Calculated properties

monoclinic ordered Al0.75In0.25P (Cm, monoclinic)
functional: PET-OMAD-S (machine-learned potential)
shear modulus (Hill average): 37.15 GPa
Young's modulus (Hill average): 96.13 GPa
highest zone-centre vibration of the computed cell: 427.5 cm⁻¹
energy of mixing from InP and AlP in the P63mc structure: 13.35 meV/atom
Poisson's ratio (Hill average): 0.294
Vickers hardness (empirical estimate): 5.609 GPa

monoclinic SnPtS2Te2 (P2/m, monoclinic), [100] axis strained uniaxially by -3.6%
functional: r²SCAN+D3(BJ)
longest distance from Te to its first shell of neighbours: 2.849 Å
mean transverse strain: 0.599 %

rhombohedral Ga2AlBP4 (R3m, rhombohedral), biaxially strained by -0.75% in the (11-20) plane
functional: HSE12s
computed band gap: 1.6 eV

trigonal InGa5Sb6 (P3m1, trigonal), (10-10) biaxial strain, ε_∥ = -3%, ε_⊥ = 0
functional: DFT-r2SCAN
energy relative to the unstrained cell: 23.04 meV/atom
mean in-plane stress, positive in tension: -4.386 GPa

trigonal In3Al3P5Bi (P3m1, trigonal)
functional: DFT-HSE06
computed band gap: 0.0 eV

cubic MgPtCuIn (F-43m, cubic)
functional: DFT-HSE06
computed band gap: 0.0 eV

CoAu2CuSn2 (Immm), +0.75% uniaxial strain along [100]
functional: DFT-PBEsol
remark: not the ground state; without LO-TO splitting
highest zone-center phonon frequency: 198 cm-1

rhombohedral HgHfF6 (R-3, rhombohedral)
functional: DFT-r2SCAN
remark: doubtful: it relaxed to a cell whose proportions differ from the given one's by over 8%
volume: 16 Å³/atom